BeZnGe2As4 in I-4 was studied in HSE06 hybrid DFT, where its energy of formation equals -0.2 eV/atom.
HfTi3Mn3Ir in Pmmm, #47 was studied in r2SCAN meta-GGA (remark: doubtful), where its energy of formation equals -0.4 eV/atom.
Within GGA-PBEsol, RbCd4P2As in R-3m is found to have an energy of formation of -0.2 eV/atom.
Within vdW-DF-cx, RbK5P2 in P3m1 (remark: doubtful: it includes the strain energy of another functional's geometry) is found to have an energy of formation of -0.3 eV/atom.
Within HSE06 hybrid DFT, Sc6SiS5 in C2/m, #12 (remark: doubtful: it includes the strain energy of another functional's geometry) is found to have an energy of formation of -1.9 eV/atom.
post-perovskite MgGeO3 was studied in r2SCAN meta-GGA, where its energy of formation equals -2.3 eV/atom. In the lab, MgGeO3 (phase not stated) shows a formation enthalpy of -1208.3 kJ/mol, or -2.5046 eV/atom (298 K).
Within AM05, V2ZnN in P63/mmc (remark: doubtful: it includes the strain energy of another functional's geometry) is found to have an energy of formation of -0.8 eV/atom.
YTi2Co3 in P4/mmm was studied in GGA-PBEsol, where its energy of formation equals -0.3 eV/atom.